Simulation summary

compound; symmetry; method; remark; result
hafnium tantalum germanide (HfTa2Ge2); P4/mbm; MACE-MPA-0 (machine-learned potential); -; "C44 116.3 GPa; ν (Hill average) 0.300; longitudinal sound velocity vl (polycrystalline) 4.702 km s⁻¹; aggregate shear-wave velocity VS 2.513 km s⁻¹; θD from elastic constants 323.5 K"
Al8PAs3Sb4; R3m; PET-OMat-S+D3(BJ) (machine-learned potential); -; "C44 29.32 GPa; ν (Hill average) 0.277; calculated Vickers hardness (empirical relation) 4.957 GPa"
molybdenum cobalt germanide (MoCo3Ge4); R3; PET-OMat-S (machine-learned potential); -; "C44 69.17 GPa; highest Γ-point phonon frequency of the simulation cell 298.4 cm^-1; ν (Hill average) 0.313; longitudinal sound velocity vl (polycrystalline) 5.252 km s⁻¹; aggregate shear-wave velocity VS 2.738 km s⁻¹; θD from elastic constants 382.2 K"
silver copper gallium selenide (AgCuGa2Se4); I-4; r²SCAN; -; "C44 31.95 GPa; ν (Hill average) 0.332; longitudinal sound velocity vl (polycrystalline) 4.143 km s⁻¹; aggregate shear-wave velocity VS 2.079 km s⁻¹; θD from elastic constants 243.1 K"
Ba2Sr2P2O; I4/mmm; GGA-PBEsol; -; "C44 21.59 GPa; ν (Hill average) 0.250; longitudinal sound velocity vl (polycrystalline) 4.501 km s⁻¹; aggregate shear-wave velocity VS 2.598 km s⁻¹; θD from elastic constants 284.2 K; hole effective mass mh* harmonically averaged over directions 0.260 m₀"
HgZn5Se2Te4; P3; MACE-MPA-0+D3(BJ) (machine-learned potential); -; "C44 15.51 GPa; ν (Hill average) 0.339"
Y6MnSn2 intermetallic; P-62m; MACE-MPA-0 (machine-learned potential); -; "C44 35.53 GPa; ν (Hill average) 0.276; longitudinal sound velocity vl (polycrystalline) 3.678 km s⁻¹; aggregate shear-wave velocity VS 2.045 km s⁻¹; θD from elastic constants 222.8 K"
MgTe (magnesium telluride); P42/mnm; PET-MAD-S 1.6+D3(BJ) (machine-learned potential); doubtful: the cell is unstable against strain in DFT; "C44 9.64 GPa; ν (Hill average) 0.397"
SrAuAg intermetallic; P-6m2; MACE-MPA-0 (machine-learned potential); -; "C44 16.49 GPa; ν (Hill average) 0.339; longitudinal sound velocity vl (polycrystalline) 2.664 km s⁻¹; aggregate shear-wave velocity VS 1.315 km s⁻¹; θD from elastic constants 146.3 K"
RuRh2Pd intermetallic; R-3m; MACE-MPA-0 (machine-learned potential); -; "C44 95.81 GPa; ν (Hill average) 0.289; longitudinal sound velocity vl (polycrystalline) 5.885 km s⁻¹; aggregate shear-wave velocity VS 3.204 km s⁻¹; θD from elastic constants 438.1 K"
hafnium niobium aluminum carbide (HfNb2AlC2); P63/mmc; PET-OMat-S (machine-learned potential); -; "C44 144.6 GPa; ν (Hill average) 0.224"
Ca4Ag2AuBi intermetallic; R-3m; PET-OMat-S (machine-learned potential); -; "C44 19.05 GPa; highest Γ-point phonon frequency of the simulation cell 182.0 cm^-1; ν (Hill average) 0.288; longitudinal sound velocity vl (polycrystalline) 3.175 km s⁻¹; aggregate shear-wave velocity VS 1.733 km s⁻¹; θD from elastic constants 192.5 K"